HSE06-D3(BJ)//r²SCAN+rVV10 predicts that the etch step *In + *OH + HF(g) + NH3(g) → *In-F + H2O(g) + NH3(g) (HF turning OH into H2O, with NH3 as the proton's relay, with its F going to In) on amorphous InGaZnO4 surface with 6.9 OH nm⁻² (1.16 nm² surface cell) (remark: not checked against measurements; a better way to the gas may need less; one patch of a glass that a learned potential made; other bonds change too; the surface is metastable, as it has a lower form) has a desorption energy of both gaseous products of 1.48 eV.

r²SCAN-D4/SMD//B3LYP-D4 with 12 explicit outer waters gives the ionization of the monoanion [AsO(OH)2]⁻ to the dianion [AsO2(OH)]²⁻ and H⁺ in aqueous media (remark: the same calculation in ωB97M-V/SMD missed its lab check; the method's mean absolute error on like measurements is 2.6 log units) a pKa at 25 °C of 11.2.